Computed values

DFT-HSE06 gives C on Si's site next to interstitial F in diamond cubic Si in Fd-3m (charge 0, spin 1/2, about Cs symmetry, nucleus: Si with 1 F at 1.83 Å, 1 C at 1.95 Å and 2 Si at 2.38 to 2.39 Å, with the most spin) (remark: this charge is never the stable one; probably depends on the cell's size) a Voronoi spin population of the atom of 0.191 electrons, a s-orbital spin population in the atom's PAW sphere of 0.015 electrons, a PAW-sphere p spin population of the atom of 0.047 electrons and an integrated d spin density inside the atomic PAW sphere of 0.008 electrons.